Crystal & Space group & System & Theory & Lowest zone-center optical phonon frequency (negative if imaginary) [1/cm] \\
\hline
hexagonal UReB3 & P63/mmc & +2.4% uniaxial deformation along [11-20] & DFT-PBEsol & 122.8 \\
trigonal ReSnS2Se2 & P-3m1 & - & rVV10 & 30.53 \\